DFT results

r2SCAN+rVV10 predicts that RbHoGeS3 [P21/m] has an electron band mass of 0.51 m_0. r2SCAN+rVV10 predicts that BaLaNiSe3 [Cmcm, #63] has an electron band mass of 1.90 m_0. r2SCAN meta-GGA predicts that titanium pyroarsenate [P21/c, #14] has an electron band mass of 3.30 m_0. r2SCAN meta-GGA predicts that Ba5Sb2O9(O2) [C2/c, #15] has an electron band mass of 0.90 m_0. r2SCAN+rVV10 predicts that FrCaP [P4/nmm, #129] has an electron band mass of 0.50 m_0. r2SCAN+rVV10 gives CuPuH2Cl8 [P-1, #2] an electron band mass of 7.80 m_0. r2SCAN+U predicts that Ca2FeTa2O8 [C2/c, #15] has an electron band mass of 4.30 m_0. r2SCAN+rVV10 predicts that Rb5AgPoO2 [P4/mmm, #123] has an electron band mass of 0.75 m_0. r2SCAN+rVV10 gives C16H20Cl2N4O4 [C2, #5] an electron band mass of 3.90 m_0. r2SCAN meta-GGA gives K2GeO3 [Cmc21] an electron band mass of 0.48 m_0. r2SCAN+U+rVV10 gives KCoBr2F [P21/m, #11] an electron band mass of 29.00 m_0. r2SCAN+U gives KMnClF2 [P4/mmm, #123] an electron band mass of 0.49 m_0. r2SCAN+U+rVV10 predicts that Cs2CdMnCl6 [Fm-3m, #225] has an electron band mass of 0.35 m_0. r2SCAN+U predicts that Sr4VMoO8 [C2/m] has an electron band mass of 1.40 m_0. r2SCAN+U gives TlBa2Cr2F11 [I4/mmm, #139] an electron band mass of 9.10 m_0. r2SCAN+rVV10 gives ordered Rb0.75K0.25Br [Cmmm, #65] an electron band mass of 0.39 m_0. r2SCAN meta-GGA predicts that gadolinium oxycarbonate [Cmcm, #63] has an electron band mass of 3.10 m_0. r2SCAN+U gives YMnCrO6 [P-31c, #163] an electron band mass of 4.30 m_0. r2SCAN meta-GGA predicts that Li3RhH4 [Cmcm, #63] has an electron band mass of 0.25 m_0. r2SCAN+rVV10 predicts that TlAg2ReBr8 [P2/m, #10] has an electron band mass of 0.71 m_0. r2SCAN+rVV10 predicts that K2GeOS2 [C2/m, #12] has an electron band mass of 0.46 m_0. r2SCAN+rVV10 gives C14H16AlNS2 [P-1, #2] an electron band mass of 25.00 m_0. r2SCAN meta-GGA gives Ba6Sc2Ti4O17 [P63/mmc, #194] an electron band mass of 3.10 m_0. r2SCAN meta-GGA predicts that InF3 [Cmcm] has an electron band mass of 0.53 m_0.